formula	system	method	remark	segregation energy from a substitutional site in bulk Ru (negative if bound) (most stable site) [eV]
chlorine impurity at the (11-21)[1-100] symmetric tilt boundary in hexagonal close-packed ruthenium	one solute atom per 0.84 nm²	GGA-PBEsol	the same calculation in r2SCAN missed its lab check	-1.13